First-principles data

polar orthorhombic (Pca21) Hf0.5Zr0.5O2 with Fe on 18.8% of the cation sites and compensating vacancies on 4.69% of the O sites, stress-free, one quasi-random Hf13Zr13Fe6O61 cell by r²SCAN+rVV10 (remark: an electronic state is unsure) => mean BEC of Fe 3.59 e, mean BEC of Hf 5.29 e, mean BEC of Zr 5.33 e, mean BEC of O -2.62 e